Computed values

According to GGA-PBEsol, the (0 1 0) surface plane of Al3Mn2Si2 (#8) (4.5 Å thick film) (remark: doubtful: the cells may differ in a second way, such as a distortion that only some of them made, so their differences needn't come from the stated change) has a density of states within about 0.2 eV of the Fermi level of 0.685 states/eV per atom and a spin polarisation near the Fermi level of -19.21 %.